{"formula": "initially unpassivated, dimerized silicon (100) in the buckled p(2×2) structure, after taking up 5.1 HF per nm² by adsorption", "case": "reaction HF(g) → HF(surface, split or whole), 1.18 nm² cell", "xc": "HSE06//r²SCAN+rVV10", "remark": "r2SCAN+rVV10 missed its lab check on metals; a rebuilt layer, which a real surface needn't reach", "mean reaction energy (from zero up to this coverage) [eV]": -2.46, "mean reaction energy (from 3.4 per nm² up to this coverage) [eV]": -1.39}
{"formula": "initially bare Al(100), after adsorbing 9.4 O per nm²", "case": "reaction 1/2 O2(g) → O(surface), 1.27 nm² cell", "xc": "RPBE//r²SCAN+rVV10", "remark": "r2SCAN+rVV10 missed its lab check; a rebuilt layer, which a real surface needn't reach", "mean reaction energy (from zero up to this coverage) [eV]": -4.23, "mean reaction energy (from 6.3 per nm² up to this coverage) [eV]": -4.35}
{"formula": "amorphous HfO2 with 6.7 OH per nm², after replacing 6.7 OH per nm² by F", "case": "reaction OH(surface) + 1/2 F2(g) → F(surface) + 1/2 O2(g) + 1/2 H2(g), 1.20 nm² cell", "xc": "rev-vdW-DF2//r²SCAN+rVV10", "remark": "not checked against measurements; a rebuilt layer, which a real surface needn't reach; one patch of a glass that a learned potential made", "mean reaction energy (from zero up to this coverage) [eV]": -0.64}
{"formula": "initially bare Cu(100), after adsorbing 3.9 Br per nm²", "case": "reaction Br(g) → Br(surface), 1.01 nm² cell", "xc": "r²SCAN+rVV10", "remark": "this method missed its lab check", "mean reaction energy (from zero up to this coverage) [eV]": -3.57}